Simulation summary

the reaction CCHCO* → CCHC* + O* on Ir(211) was studied in r²SCAN+rVV10//rev-vdW-DF2 (remark: the same calculation in rev-vdW-DF2 missed its lab check), where its forward barrier Ea,fwd, referenced to the adsorbed reactant equals 1.61 eV.

Within r²SCAN+rVV10//rev-vdW-DF2, the dissociation of adsorbed PF2O into adsorbed PFO and F on Ru(0001) (remark: the same calculation in rev-vdW-DF2 missed its lab check) is found to have a forward barrier Ea,fwd, referenced to the adsorbed reactant of 0.97 eV.

Within r²SCAN+rVV10//rev-vdW-DF2, CHNH(ads) → CH(ads) + NH(ads) on Al3Ti(110) with Al termination (remark: the same calculation in rev-vdW-DF2 missed its lab check) is found to have a forward barrier Ea,fwd, referenced to the adsorbed reactant of 0.48 eV.

the reaction MoO(acac)* → Mo(acac)* + O* on Mo(111) (acac: acetylacetonate) was studied in RPBE//rev-vdW-DF2, where its forward barrier Ea,fwd, referenced to the adsorbed reactant equals 0.60 eV.

Within rev-vdW-DF2, cyclo[CH(SiI2)CHCHCHCH]* -> (Cp)* + SiI2* on Ni/Si-terminated NiSi(111) (remark: this method missed its lab check) is found to have a forward barrier Ea,fwd, referenced to the adsorbed reactant of 0.57 eV.

Within rev-vdW-DF2, Ti(CH2)(CH3)* → Ti(CH3)* + CH2* on TiSi2(021) (C49, Si-term., a < c < b) (remark: this method missed its lab check) is found to have a forward barrier Ea,fwd, referenced to the adsorbed reactant of 0.85 eV.

the reaction Rh(acac)(CO)2* → Rh(CO)2* + acac* on Rh(111) precovered with 10.2 H per nm² (1.57 nm² cell, acac: acetylacetonate) was studied in optB88-vdW//rev-vdW-DF2 (remark: the same calculation in rev-vdW-DF2 missed its lab check on clean surfaces' barriers; the barrier may be too high, as the path starts above the reactants' lowest state), where its forward barrier Ea,fwd, referenced to the adsorbed reactant equals 1.44 eV, its apparent activation barrier, referenced to the gas-phase reactant equals -1.52 eV and its ΔEa,app (covered − clean), with gas-phase reference states equals 0.77 eV.

the bond-breaking step that turns adsorbed CH3OH into adsorbed CH2OH plus hydrogen adatom on N/Ti-terminated TiN(100) was studied in RPBE//rev-vdW-DF2, where its forward barrier Ea,fwd, referenced to the adsorbed reactant equals 1.73 eV and its apparent activation barrier, referenced to the gas-phase reactant equals 1.59 eV.

Within r²SCAN+rVV10//rev-vdW-DF2, the reaction Al(C2H5)2(Cp)* → Al(C2H5)2* + (Cp)* on Al/Ir-terminated IrAl(110) (remark: the same calculation in rev-vdW-DF2 missed its lab check) is found to have a forward barrier Ea,fwd, referenced to the adsorbed reactant of 1.04 eV and an apparent activation barrier, referenced to the gas-phase reactant of -2.85 eV.

the decomposition of surface-bound H2O2 to 2 surface-bound OH fragments on the Cu(111) facet was studied in optB88-vdW//rev-vdW-DF2 (remark: the same calculation in rev-vdW-DF2 missed its lab check), where its forward barrier Ea,fwd, referenced to the adsorbed reactant equals 0.07 eV and its apparent activation barrier, referenced to the gas-phase reactant equals -0.34 eV.

the reaction (Cp)* → CHCHCHCHCH* on Si-terminated NiSi2(111) was studied in optB88-vdW//rev-vdW-DF2 (remark: the same calculation in rev-vdW-DF2 missed its lab check), where its forward barrier Ea,fwd, referenced to the adsorbed reactant equals 1.69 eV.

the bond-breaking step that turns adsorbed CH3CH(C)CH3 into adsorbed CH3C(C)CH3 plus hydrogen adatom on Al/Co-terminated CoAl(110) was studied in rev-vdW-DF2 (remark: this method missed its lab check), where its forward barrier Ea,fwd, referenced to the adsorbed reactant equals 0.61 eV.

Within RPBE//rev-vdW-DF2, the dissociation of adsorbed MoBr into adsorbed Mo and Br on Si-terminated tetragonal MoSi2(112) is found to have a forward barrier Ea,fwd, referenced to the adsorbed reactant of 0.97 eV.

Within RPBE//rev-vdW-DF2, decomposition of adsorbed SiHCH3 to adsorbed CH3 and adsorbed SiH on Co/Si-terminated CoSi(100) is found to have a forward barrier Ea,fwd, referenced to the adsorbed reactant of 1.09 eV.

Within rev-vdW-DF2, the reaction Ru(cyclo[CCHCHCHCHCH])* → Ru* + cyclo[CCHCHCHCHCH]* on Ru/Si-terminated CsCl-type RuSi(110) (remark: this method missed its lab check) is found to have a forward barrier Ea,fwd, referenced to the adsorbed reactant of 1.20 eV.

Within optB88-vdW//rev-vdW-DF2, CH3O* → CH3* + O* on the Al-terminated RuAl(100) surface (remark: the same calculation in rev-vdW-DF2 missed its lab check) is found to have a forward barrier Ea,fwd, referenced to the adsorbed reactant of 1.68 eV.